DFT results

According to rev-vdW-DF2, Ru(10-15): cyclo[C(CH2CH2)CHCHCHCHCH]* → cyclo[C(CHCH2)CHCHCHCHCH]* + H* (remark: this method missed its lab check) has an energy barrier for the surface reaction from the adsorbed initial state of 0.40 eV.